{"compound": "thermal ALD of NiSi on Ni/Si-terminated NiSi(010) (axes b < a < c) from Ni(CH2CHCH2)2, then SiH2Cl2", "system": "doses: 10 Pa for 2 s then 100 Pa for 10 s, with 5 s purges", "method": "a mean-field microkinetic model on rev-vdW-DF2 (worse than guessing on published processes)", "remark": "this model missed its lab check; growth from the precursor alone may be false; the precursor already loosens a ligand as it lands; the model has no sink for the precursor's carbon, so any that stays limits growth; saturation is unsure, as dense layers rebuild the surface; unlimited, CVD-like growth from an endless supply of gas, off the film's composition, with solid C favoured", "net Ni atom uptake per ALD cycle at 300 °C [atoms/nm²]": 330, "net Si atom uptake per ALD cycle at 300 °C [atoms/nm²]": 5.0, "net Ni atom uptake per ALD cycle at 400 °C [atoms/nm²]": 12000, "net Si atom uptake per ALD cycle at 400 °C [atoms/nm²]": 48}